DFT results

G0W0 from r²SCAN run on rhombohedral AgC4N3 (No. 167) finished: calculated Eg,dir − Eg (G0W0, no excitonic effects) = 0.00 eV